{"compound": "interstitial H near the interface of nitrided SiO2 on Si0.75Ge0.25(110) strained to Si", "system": "5.1 Å into the amorphous SiO2 from interface 2, bonded to 1 O at charge +1, bonded to 1 Si at charge -1", "method": "DFT-HSE06", "remark": "one site in one model; one charge is only metastable; its depth differs with its charge; this method missed its lab check", "thermodynamic charge transition level ε(+1/0) referenced to the Si0.75Ge0.25 valence band maximum [eV]": 1.47, "distance below the Si0.75Ge0.25 CBM of the Fermi level at which charge states +1 and 0 have equal formation energy [eV]": -0.57, "thermodynamic transition level ε(+1/0) relative to the valence band maximum of amorphous SiO2 [eV]": 5.31, "CTL (+1/0) depth below the a-SiO2 CBM [eV]": 2.16, "thermodynamic charge transition level ε(0/-1) referenced to the Si0.75Ge0.25 valence band maximum [eV]": -0.44, "distance below the Si0.75Ge0.25 CBM of the Fermi level at which charge states 0 and -1 have equal formation energy [eV]": 1.34}